Calculated properties

InGaZnO$_4$ in P2/m, Va$_\text{In}$-H$_\text{i}$ complex, with its cations ordered, on the In site with 6 O neighbours at a mean 2.19 Å, net spin 1 μB at charge -1 and 0 μB at charge -2 by HSE06 (remark: such values missed their lab check) => effective phonon energy (charge -1, along the -1/-2 configuration coordinate) 27 meV, relaxation energy (charge -2, from the geometry of charge -1) 1.21 eV, Huang Rhys factor (charge -2, from the geometry of charge -1) 33, effective phonon energy (charge -2, along the -1/-2 configuration coordinate) 32 meV
homogeneous gas-phase protolytic reaction between MoClF$_3$ and HF producing MoF$_4$ and HCl by transition-state theory with Eckart tunneling on PBE0-D3(BJ)//ωB97X-D3(BJ) (remark: the same calculation in ωB97M-V missed its lab check on rates) => log10 of the rate constant in cm³ molecule⁻¹ s⁻¹ (100 °C, high-pressure limit) -18.5, log10 of the rate constant in cm³ molecule⁻¹ s⁻¹ (200 °C, high-pressure limit) -17.3, log10 of the rate constant in cm³ molecule⁻¹ s⁻¹ (300 °C, high-pressure limit) -16.6, log10 of the rate constant in cm³ molecule⁻¹ s⁻¹ (400 °C, high-pressure limit) -16.0
AlN(10-10), with one NH2 on each top Al and one H on each top N, reaction N-H* + ZrCl4 → N-ZrCl3* + HCl (first ligand exchange), 0.93 nm² cell by r²SCAN+rVV10 (remark: not checked against measurements; other bonds change too) => reaction energy (from the separated reactants to the separated products) -0.51 eV, reaction energy (from the separated reactants to the adsorbed products, before desorption) -2.22 eV, desorption energy of the gaseous product 1.70 eV
Co in P6$_3$/mmc, in shear on (11-20) along [0001], other stresses relaxed by PBEsol => volume change (at 1.4% shear strain) 0.0 %, volume change (at 3.5% shear strain) 0.0 %, volume change (at 7% shear strain) 0.2 %, volume change (at 10.5% shear strain) 0.5 %
GaF3(01-12) with one added GaF3 unit, reaction Ga(HCOO)* + F* + HCOOH(g) → Ga(HCOO)2* + HF(g) at the added Ga atom (originally bonded to 6 F), 2.01 nm² cell by rev-vdW-DF2//r²SCAN+rVV10 (remark: not checked against measurements; a state may be metastable) => reaction energy of the ligand's uptake -0.55 eV
amorphous oxide of In and Zn in the atomic ratio 5:1, O atom (bonded to 3 In and 1 Zn at 2.02 to 2.21 Å), defect-free, quenched sample 7 by r2SCAN (remark: such values missed their lab check; a learned potential made the glass) => quadrupole coupling C_Q of ¹⁷O 1.89 MHz, field-gradient asymmetry η 0.56
ordered In$_{0.5}$Al$_{0.5}$P in P$\bar{4}$m2, Pb$_\text{In}$ center by DD-RSH-CAM (remark: spin-orbit coupling matters here, and is left out; this method missed its lab check) => transition level above valence band (+1/0) 1.63 eV, transition level below conduction band (+1/0) 0.75 eV, transition level above valence band (0/-1) 1.96 eV, transition level below conduction band (0/-1) 0.41 eV
PtSi in Pnma, off-center O on Si's site by RPBE (remark: not checked against measurements; a lower pair with a displaced host atom isn't counted; the crystal distorts easily, so it may depend on the cell; may depend on the cell's size; only metastable, as the same atoms are lower as a pair) => formation energy relative to that of O's most stable site (extreme Pt-rich limit, where a native defect costs no energy) 1.46 eV, formation energy relative to that of O's most stable site (extreme Si-rich limit, where a native defect costs no energy) 2.61 eV, formation energy relative to that of O's most stable site (chemical potentials midway between their two extremes) 2.04 eV
NiSi2 in Fm-3m, Cr on Ni's site by r2SCAN (remark: not checked against measurements) => solution energy (against bulk Cr and bulk Ni) 0.69 eV
second transition state in the aqueous oxidation of the Ge-H bond of Ge(SiH3)2(OH)-H (a cluster model of SiGe) by H2O2, 3 further explicit waters, etchant at 1 mol/L, multistep oxidation; at this point: H-O forms, Ge-H breaks and O-O breaks by B3LYP-D4/C-PCM => Ge-H distance (bond to the leaving group) 1.612 Å, magnitude of the imaginary frequency 726 cm-1
reaction Rh(EtCp)(cod)* → Rh(EtCp)* + cod* on Rh(211) precovered with 11.2 H per nm², 1.78 nm² cell, cod: 1,5-cyclooctadiene by harmonic transition-state theory on RPBE//rev-vdW-DF2 (remark: an adsorbate's ring lies on the surface, and has nearly left its metal; the barrier may be too high, as the path starts above the reactants' lowest state; a lower path, on which other bonds change too, may exist; DFT didn't follow the whole path; may be too fast, as any rise to the separated fragments isn't counted; the reactant is unbound in this method, so this means little) => log10 of the forward rate constant in s⁻¹ (200 °C) -6.6, log10 of the forward rate constant in s⁻¹ (300 °C) -3.2, log10 of the forward rate constant in s⁻¹ (400 °C) -0.8
gaseous SiHMe(OEt)2, name: diethoxy(methyl)silane (DEMS) by binary-encounter-Bethe (BEB) theory on G0W0 levels//ωB97X-D3(BJ) (remark: not checked against measurements) => total electron-impact ionization cross section at 100 eV 21.1 Å², total electron-impact ionization cross section at 200 eV 16.9 Å², total electron-impact ionization cross section at 500 eV 9.98 Å², total electron-impact ionization cross section at 1000 eV 6.06 Å²
bare, unpassivated (100) MgO, surface Mg atom (bonded to 5 O; 2.2 Å below the adsorbate-free surface's top heavy atom) beside intact adsorbed SiHCl3, coverage 0.71 per nm² by PBEsol ΔSCF on r²SCAN+rVV10 geometries (remark: its lab check passed, but had no case like this; its calibration, in a metal, may not carry over; a bond of the surface opens) => core-level Mg 2p3/2 binding energy (from the vacuum level of the adsorbate-free surface, calibrated to one measured line) 53.46 eV
BaF2 in Fm-3m, fluorite-type structure, in tension along [110], other stresses relaxed by r2SCAN (remark: past the first instability in r2SCAN) => true tensile stress (at 32.5% tensile strain) 8.87 GPa
siloxane-terminated α-quartz SiO$_2$(0001), bare, etch step (*O)SiF3 + Cl2(g) → *OCl + SiClF3(g) (Cl2 breaking the last Si-O back bond; once the site has reacted with 3 HF), 1.44 nm² cell by r²SCAN+rVV10 => Si-Cl distance at the transition state (a bond that the reaction forms) 3.07 Å, O-Cl distance at the transition state (a bond that the reaction forms) 1.96 Å, Cl-Cl distance at the transition state (a bond that the reaction breaks) 2.22 Å, Si-O distance at the transition state (a bond that the reaction breaks) 2.76 Å
Ir(111), with a quarter layer of O in fcc hollows (2×2), C atom (in CO; bonded to O, and to Ir of the surface) of reacted Cr(CO)6 (split into C4CrO4 (on Ir), CO2 (with O from the slab, with no bond to the surface) and CO (on Ir)), coverage 0.98 per nm² by PBEsol ΔSCF on r²SCAN+rVV10 geometries (remark: its lab check passed, but had no case like this; other products may be lower) => core-level C 1s binding energy (from the Fermi level, calibrated to one measured line) 286.15 eV